DFT results

formula	system	method	remark	result
bare W(110)	reaction Hf(NMe2)4 → Hf(NMe2)3* + NMe2* (Hf(NMe2)4 = tetrakis(dimethylamido)hafnium) at a full inhibitor layer of pyridine (bound by pyridine → C5H4N* + ½ H2; 4.7 per nm²), 1.48 nm² cell	r2SCAN+rVV10	an unconfirmed saddle; the inhibitors move aside, over an unknown barrier	Bader net atomic charge of the reacting W at the saddle point 0.60 e; Bader net atomic charge of the reacting Hf at the saddle point 2.34 e; Bader net atomic charge of the reacting N at the saddle point -1.15 e
amorphous WO3 surface bearing 4.1 OH groups per square nanometer, a model of the native oxide on W metal	reaction MoOCl4 → MoOCl3* + Cl*, A = 1.46 nm² per cell	r2SCAN+rVV10	one patch of a glass that a learned potential made	Bader net atomic charge of the reacting W at the saddle point 3.03 e; Bader net atomic charge of the reacting O at the saddle point -1.02 e; Bader net atomic charge of the reacting Mo at the saddle point 2.51 e; Bader net atomic charge of the reacting Cl at the saddle point -0.57 e